Computed values

Compound & Space group & System & Method & Remark & Result \\
\hline
trigonal Y3PdZn3Si2 & P31m & neutral Zn_Si, 27-atom supercell, referenced to the pure elements & r2SCAN+D3(BJ) & - & formation energy 1.1 eV \\
PdAsO4 & I41md & (110) surface, 9.2 Å film & hybrid DFT (HSE06) & - & ionization potential 8.0 eV \\
Ga6P3As2Sb & Pm & neutral Ga vacancy (site 3 of 6), 24-atom cell & hybrid DFT (HSE06) & - & calculated gap between filled and empty levels 0.000 eV \\
orthorhombic Ag2GeS3 & Imm2 & (100) face, film 7.6 angstroms in thickness & hybrid DFT (HSE06) & - & electron affinity 3.9 eV \\
tetragonal MnPdP & P4/nmm & (100) face, film 3.6 angstroms in thickness & hybrid DFT (HSE06) & - & spin polarisation near the Fermi level 96.99 %; largest spin moment on one atom 4.190 μB \\
monoclinic MgSn4ZnO6 & Cm & - & HISS & - & mean electron effective mass 0.55 electron masses \\
CdZnSe2 & Pmn21 & neutral Se vacancy (next to 3 Cd and 1 Zn), 32-atom cell, from the pure elements & DFT (LDA) & doubtful: it includes the strain energy of another functional's geometry & formation energy 2.8 eV \\
orthorhombic HfRuSi & Pnma & (010) face, film 8.1 angstroms in thickness & r2SCAN+SOC & - & density of states within about 0.2 eV of the Fermi level 0.664 states/eV per atom \\
PtPbBi6I12 & R-3 & Se substituting for I (2-fold site), 1 in 24 & PET-OMAD-S+D3(BJ) (machine-learned potential) & - & substitution energy 0.7 eV \\
monoclinic In4Al2NP5 & Pm & Sn_P (site 4 of 5), 1 out of 10 & DFT-PBEsol & doubtful: the moment doesn't fit the electron count, so bands are partly filled on this k-mesh & net spin moment of the cell 0.555 μB; largest spin moment on one atom 0.095 μB \\
cubic Cs2NaTiF6 & Fm-3m & - & DFT (LDA) & - & net magnetic moment 0.1 μB per atom \\
tetragonal Cd4SSeTe2 & I-42m & As_Se, 1 out of 4 & DFT (r2SCAN) & - & net spin moment of the cell 0.993 μB; largest spin moment on one atom 0.253 μB \\
orthorhombic GdLa3O & Cmmm & Sc_Gd, 1 out of 6 & DFT-PBEsol & - & substitution energy 0.1 eV \\
tetragonal VAu3 & I4/mmm & - & DFT (LDA) & - & density of states within about 0.4 eV of the Fermi level 0.899 states/eV per atom; largest spin moment on one atom 2.018 μB \\
monoclinic Ga3AlAs2Sb2 & C2 & Zn_Ga (site 2 of 2), 1 out of 12 & r2SCAN+rVV10+SOC & doubtful: it includes the strain energy of another functional's geometry & substitution energy 0.6 eV \\
trigonal cesium hexachloroplumbate(IV) (Cs2PbCl6) & P-3 & neutral V_Cl, 27 atoms/cell & DFT (r2SCAN) & - & mean outward shift of the defect site's first shell of neighbours 0.181 Å; largest shift of a host atom 0.264 Å \\